Q: What does r²SCAN give for Cd3BeS4 (I-42m, #121)?
A: The ΔE_f is -0.88 eV atom⁻¹.